{"formula": "Th4GeAsTe2", "sg": "P2/m", "xc": "r2SCAN+rVV10", "interband ε2 (0.5 eV)": 50, "interband ε2 (0.75 eV)": 24, "interband ε2 (1 eV)": 28, "interband ε2 (1.25 eV)": 13, "interband ε2 (1.5 eV)": 7.1, "interband ε2 (2 eV)": 4.1}
{"formula": "TiTaAuC", "sg": "R3m", "xc": "r2SCAN", "interband ε2 (3 eV)": 16, "interband ε2 (5 eV)": 8.3}
{"formula": "Ba3Ca12Mg", "sg": "P4/mmm", "xc": "r2SCAN", "interband ε2 (3 eV)": 3.0, "interband ε2 (5 eV)": 2.9}
{"formula": "ZrPt7Ge2", "sg": "I4/mmm", "xc": "r2SCAN", "interband ε2 (0.5 eV)": 26, "interband ε2 (0.75 eV)": 26, "interband ε2 (1 eV)": 22, "interband ε2 (1.25 eV)": 19, "interband ε2 (1.5 eV)": 23, "interband ε2 (2 eV)": 36}
{"formula": "Hf2ZrCo", "sg": "P4/mmm", "xc": "r2SCAN", "interband ε2 (0.5 eV)": 56, "interband ε2 (0.75 eV)": 55, "interband ε2 (1 eV)": 38, "interband ε2 (1.25 eV)": 34, "interband ε2 (1.5 eV)": 26, "interband ε2 (2 eV)": 21}
{"formula": "LaYPtAg", "sg": "F-43m", "xc": "r2SCAN", "interband ε2 (0.5 eV)": 95, "interband ε2 (0.75 eV)": 40, "interband ε2 (1 eV)": 18, "interband ε2 (1.25 eV)": 12, "interband ε2 (1.5 eV)": 9.1, "interband ε2 (2 eV)": 7.1}
{"formula": "NaCl-type lutetium monotelluride", "xc": "r2SCAN+rVV10", "interband ε2 (3 eV)": 1.6, "interband ε2 (5 eV)": 10}
{"formula": "Mg4PdCu2", "sg": "R-3m", "xc": "r2SCAN", "interband ε2 (3 eV)": 6.5, "interband ε2 (5 eV)": 3.3}
{"formula": "Zr2NbGe6", "sg": "C222", "xc": "r2SCAN", "interband ε2 (3 eV)": 20, "interband ε2 (5 eV)": 15}
{"formula": "Ba2Mg4InGa3", "sg": "P-4m2", "xc": "r2SCAN", "interband ε2 (3 eV)": 14, "interband ε2 (5 eV)": 3.6}
{"formula": "Pd7GaAs2", "sg": "I4/mmm", "xc": "r2SCAN", "interband ε2 (0.5 eV)": 47, "interband ε2 (0.75 eV)": 34, "interband ε2 (1 eV)": 33, "interband ε2 (1.25 eV)": 46, "interband ε2 (1.5 eV)": 31, "interband ε2 (2 eV)": 21}
{"formula": "CaPt2Al4", "sg": "Pnma", "xc": "r2SCAN", "interband ε2 (0.5 eV)": 97, "interband ε2 (0.75 eV)": 70, "interband ε2 (1 eV)": 48, "interband ε2 (1.25 eV)": 35, "interband ε2 (1.5 eV)": 24, "interband ε2 (2 eV)": 11}